Calculated properties

Crystal	Space group	System	Theory	Remark	Result
TiTaO4	I41md	(110) surface, 7.1 Å film	PBE	doubtful	D(E) averaged from about 0.2 eV below to about 0.2 eV above E_F 0.252 states/eV per atom; spin polarisation in the vicinity of the Fermi level 25.91 %
L12 NbCo3	Pm-3m	(111) surface, 6.2 Å film	PBEsol	-	D(E) averaged from about 0.2 eV below to about 0.2 eV above E_F 1.767 states/eV per atom
monoclinic MoNbS4	Cm	2D form, 2L	PBE+D3(BJ)	-	D(E) averaged from about 0.2 eV below to about 0.2 eV above E_F 0.339 states/eV per atom
3R-Nb2CS2	-	-	PBEsol	-	D(E) averaged from about 0.2 eV below to about 0.2 eV above E_F 0.287 states/eV per atom